First-principles data

Within r²SCAN+rVV10 shifted to the HSE06 gap, CeBr2F (R3m) is found to have a static refractive index n(0) of 1.76, an optical dielectric constant of 3.08, a n at 589 nm of 1.78, a birefringence Δn at long wavelengths of 0.013, a birefringence at a wavelength of 589 nm of 0.014 and an Abbe number V_d of 54.

NaHg2InBr4 (P1) was studied in r²SCAN+rVV10 shifted to the HSE06 gap, where its static refractive index n(0) equals 2.05, its optical dielectric constant equals 4.19, its n at 589 nm equals 2.15, its birefringence Δn at long wavelengths equals 0.112, its birefringence at a wavelength of 589 nm equals 0.163 and its Abbe number V_d equals 13.

Within r²SCAN+U shifted to the HSE06 gap, NpMnCa2O6 (R-3) is found to have a static refractive index n(0) of 2.35, an optical dielectric constant of 5.54, a n at 589 nm of 2.83, a birefringence Δn at long wavelengths of 0.094, a birefringence at a wavelength of 589 nm of 0.028 and a photon energy at which the direct absorption coefficient reaches 1 μm⁻¹ of 2.22 eV.

Within r²SCAN+rVV10 shifted to the HSE06 gap, LuLaBa3S6 (R-3c) is found to have a static refractive index n(0) of 2.29, an optical dielectric constant of 5.27, a n at 589 nm of 2.42, a birefringence Δn at long wavelengths of 0.092, a birefringence at a wavelength of 589 nm of 0.126 and an Abbe number V_d of 13.

Na6HgF8 (Fm-3m) was studied in r²SCAN shifted to the HSE06 gap, where its static refractive index n(0) equals 1.41, its optical dielectric constant equals 2.00, its n at 589 nm equals 1.43, its Abbe number V_d equals 58, its photon energy at which the direct absorption coefficient reaches 1 μm⁻¹ equals 6.12 eV and its theoretical E_onset − E_g equals 1.11 eV.

Sr2Ag2TeSeF2 (P4mm) was studied in r²SCAN shifted to the HSE06 gap, where its static refractive index n(0) equals 2.38, its optical dielectric constant equals 5.67, its n at 589 nm equals 2.61, its birefringence Δn at long wavelengths equals 0.006, its birefringence at a wavelength of 589 nm equals 0.099 and its photon energy at which the direct absorption coefficient reaches 1 μm⁻¹ equals 1.98 eV.

Bi3HfNbO9 (P21) was studied in r²SCAN shifted to the HSE06 gap, where its static refractive index n(0) equals 2.29, its optical dielectric constant equals 5.23, its n at 589 nm equals 2.36, its birefringence Δn at long wavelengths equals 0.043, its birefringence at a wavelength of 589 nm equals 0.050 and its Abbe number V_d equals 24.

Within r²SCAN shifted to the HSE06 gap, Zn2BiK3O6 (C2/m) is found to have a static refractive index n(0) of 1.94, an optical dielectric constant of 3.75, a n at 589 nm of 1.99, a birefringence Δn at long wavelengths of 0.100, a birefringence at a wavelength of 589 nm of 0.114 and an Abbe number V_d of 22.